Task: estimate the DFT-r2SCAN result for AuCuCa2Sb2 (#6).
Answer: first-neighbor distance r(Cu–Sb) 2.75 Å, first-neighbor distance r(Ca–Cu) 2.84 Å and first-neighbor distance r(Au–Sb) 2.87 Å